Calculated properties

With DFT-LDA, we obtain for Sc3Zr2N4 [R-3m] (remark: doubtful: it includes the strain energy of another functional's geometry) a ΔH_f of -2.12 eV/atom.

With r2SCAN meta-GGA, we obtain for the (101) surface of Hf2Nb2Zn [I4/mmm] (9.8 Å film) a computed E_gap of 0.00 eV.

Calculations on Cd₅S₄Te [No. 119] with HSE12 yield a computed minimum direct energy gap of 1.710 eV. As measured, CdS0.8Te0.2 (alloy, wurtzite, P63mc) has an optical gap of 2.0 eV (film, direct allowed transition, optical transmission).

Calculations on Li₈IrO₆ [No. 148] with r2SCAN meta-GGA yield an a-axis lattice constant of 5.387 Å and a c-axis length of 14.91 Å. Measurements on Li8IrO6 (R-3) find a = 5.415, c = 15.058 Å (Li8SnO6 type).